{"formula": "La2Ge2VN5", "sg": "C2", "xc": "r2SCAN", "heat of formation [eV per atom]": -0.93}